compound & case & functional & remark & E_f [reference phases: Ru(s), CH₄(g), H₂(g)] [eV] & shift in adsorption energy vs. the clean surface (positive if weaker) [eV] \\
\hline
Ru(CH₂CHCHCH₂)* on O-precovered Ru(0001), 11.8 O nm⁻² & surface cell area 1.02 nm² & rev-vdW-DF2 & this method missed its lab check on clean surfaces & 4.63 & 0.84 \\